Calculated properties

Calculations on a defect pair of an O monovacancy and a substitutional Si impurity at the Y site in C-type Y$_{2}$O$_{3}$ (charge +2, spin 1/2, on the Y site with 6 O at a mean 2.28 Å, about C1 symmetry, nucleus: Y with 5 O at 2.19 to 2.41 Å, 4.08 Å from the atom with the most spin) with HSE06 (remark: hardly checked against measurements for such a metal; the orbital term is left out, and may be large; the isotropic part lacks core polarization) yield a smallest-magnitude principal value of the ⁸⁹Y hyperfine tensor of -72.9 MHz, a ⁸⁹Y HFC principal value (middle in magnitude) of -73.3 MHz and an yttrium-89 principal hyperfine coupling of greatest magnitude of -88.6 MHz.